Crystal & Symmetry & Functional & Remark & Largest atomic moment [μB] & Magnetisation [T] & Size of the spin polarisation at Fermi level [%] & Lead of parallel spins over the best other order [meV per magnetic atom] \\
\hline
Hf3Co2Si3 & Cmcm & r2SCAN & the magnetic order is undecided & 0.67 & 0.13 & 24 & 1 \\